DFT results

Compound  Symmetry  System  Functional  Result  experiment
Hf₂NbY  Pmm2  keeping the ScHf₂Nb lattice  GGA-PBEsol  N(E) within ~0.2 eV of EF 0.986 states/eV per atom; average Fermi velocity 2.773 10⁵ m/s  -
ZrTiN2  R-3m  -  r²SCAN  N(E) within ~0.2 eV of EF 0.380 states/eV per atom; average Fermi velocity 6.915 10⁵ m/s  -
GaGe₂SbTe₅  P3m1  -  LDA+SOC  N(E) within ~0.2 eV of EF 0.332 states/eV per atom  -
Ag₂AuCuIn  R3m  -  r2SCAN+rVV10  N(E) within ~0.2 eV of EF 0.281 states/eV per atom  -
PbCdSeTe  Amm2  at 4 GPa  GGA-PBE  N(E) within ~0.2 eV of EF 0.126 states/eV per atom  -
AgB₄C₄In  P2/m  -  GGA-PBE  N(E) within ~0.2 eV of EF 0.128 states/eV per atom  -
Ta₅W₃  Cmm2  -  rSCAN  N(E) within ~0.2 eV of EF 0.845 states/eV per atom  -
L12 MnPt₃  -  -  LDA  N(E) within ~0.2 eV of EF 0.902 states/eV per atom; average Fermi velocity 3.768 10⁵ m/s; spin polarization near EF 38.25 %; largest on-site spin moment 3.447 Bohr magnetons  ordered moment = 3.6 μB (Cu3Au type, for Mn, 77 K, neutron diffraction and magnetization)